## Heusler NbRu2Ga
HISS results
remark: doubtful
calculated band gap: 0.44 eV

## Be5Ti [P6/mmm, No. 191], lattice fixed to that of Be5Hf
r²SCAN results
resistivity from phonons at 300 K (in the basal plane): 30.13 μΩ cm
resistivity from phonons at 300 K (along c): 29.82 μΩ cm
electron-phonon coupling constant λ: 0.343
electrons' mean free path at 300 K: 7.565 nm

## In4AlP4Sb [Imm2, No. 44], +1.5% uniaxial deformation along [010], cell otherwise fixed
PET-OMAD-S (machine-learned potential) results
lowest optical phonon at the zone centre (negative if imaginary): 41.21 cm⁻¹

## ordered Ta0.75Nb0.25Cr2 [P-4m2, No. 115]
r²SCAN results
density of states within about 0.4 eV of the Fermi level: 0.969 states/eV per atom

## α-Sn [Fd-3m], -2% uniaxial strain along [110]
r²SCAN results
density of states within about 0.2 eV of the Fermi level: 0.033 states/eV per atom
energy relative to the unstrained cell: 2.995 meV/atom
uniaxial stress, positive in tension: -1.325 GPa

## AuBiW2O8 [P-1, No. 2]
r²SCAN results
lowest optical phonon at the zone centre (negative if imaginary): -34.48 cm⁻¹
mean electronic relative permittivity: 5.705
long-wavelength refractive index (mean over directions): 2.389

## GeHf2Te3 [P-3m1]
GGA-PBEsol results
density of states within about 0.2 eV of the Fermi level: 0.708 states/eV per atom
shear modulus (Hill average): 21.57 GPa
Young's modulus (Hill average): 57.13 GPa
elastic constant C11: 105.0 GPa
elastic constant C12: 18.19 GPa
elastic constant C13: 38.44 GPa

## BaAgBi [P-6m2], on the lattice of BaAgSb
MS-PBEl results
density of states within about 0.2 eV of the Fermi level: 0.200 states/eV per atom
mean Fermi velocity: 2.523 10⁵ m/s

## HfMoGe [Pnma, No. 62], (100) in-plane biaxial strain of +1.5%
GGA-PBEsol results
density of states within about 0.4 eV of the Fermi level: 0.477 states/eV per atom
energy relative to the unstrained cell: 7.346 meV/atom
mean in-plane stress, positive in tension: 4.604 GPa

## Ti3Zn2Al [Cmmm, No. 65]
r²SCAN results
remark: without LO-TO splitting
top optical phonon: 337 cm⁻¹

## MnPd5 [Cmmm]
HSE results
volume: 15.0 Å³ per atom

## Sc3In2GaN6 [P3m1]
GGA-PBEsol results
elastic constant C13: 111.5 GPa
elastic constant C33: 165.9 GPa
elastic constant C44: 50.30 GPa
Poisson's ratio (Hill average): 0.347
longitudinal speed of sound in a polycrystal: 6.415 km/s
transverse speed of sound in a polycrystal: 3.102 km/s